DFT results

PBE+D3(BJ) gives hexagonal WMoS2Se2 (P-6m2) (ε_biax = +3% in the (0001) plane) an out-of-plane strain normal to (0001) of -1.024 %.